amorphous Si3N4 with 4.3 NH2 and 4.3 NH per nm², bis(tert-butylimido)bis(dimethylamido)molybdenum adsorbed on a full inhibitor layer of acetylacetone (enol) (bound by Hacac + NH2* → C5H7O2* + NH3; 3.4 per nm²), less one molecule per cell,, 1.16 nm² cell
functional: transition-state theory on ωB97M-V//r2SCAN+rVV10
remark: not checked against measurements; crowded by its periodic images; one patch of a glass that a learned potential made; the slab has a lower form; with estimated vibrations
Arrhenius Ea for molecular desorption at 250 °C: 0.89 eV
log10 of the molecular desorption rate constant in s⁻¹ at 150 °C: 9.1
log10 of the molecular desorption rate constant in s⁻¹ at 250 °C: 11.1
log10 of the molecular desorption rate constant in s⁻¹ at 350 °C: 12.5

a-SiO2 with an OH site density of 4.1 sites/nm², bis(cyclopentadienyl)dimethylhafnium adsorbed on a full inhibitor layer of acetic acid (bound by AcOH + OH* → C2H3O2* + H2O; 3.4 per nm²), supercell area of 1.45 nm²
functional: transition-state theory on optB88-vdW//r2SCAN+rVV10
remark: not checked against measurements; one patch of a glass that a learned potential made; the slab has a lower form; with estimated vibrations
Arrhenius Ea for molecular desorption at 250 °C: 0.91 eV
log10 of the molecular desorption rate constant in s⁻¹ at 150 °C: 7.0
log10 of the molecular desorption rate constant in s⁻¹ at 250 °C: 9.1
log10 of the molecular desorption rate constant in s⁻¹ at 350 °C: 10.4

bare W(110), HfCl4 adsorbed on a full inhibitor layer of (dimethylamino)trimethylsilane (bound by SiMe3(NMe2) → SiC5H14N* + ½ H2; 2.0 per nm²), less one molecule per cell,, 1.48 nm² cell
functional: transition-state theory on optB88-vdW//r2SCAN+rVV10
remark: not checked against measurements; with estimated vibrations
Arrhenius Ea for molecular desorption at 250 °C: 3.31 eV
log10 of the molecular desorption rate constant in s⁻¹ at 150 °C: -21.1
log10 of the molecular desorption rate constant in s⁻¹ at 250 °C: -13.5
log10 of the molecular desorption rate constant in s⁻¹ at 350 °C: -8.4